Computed values

awaruite (FeNi<sub>3</sub>), Cu as a dilute alloying solute by r2SCAN (remark: it replaces Fe) → heat of solution at saturation -0.01 eV, change of volume -0.7 Å³ per solute atom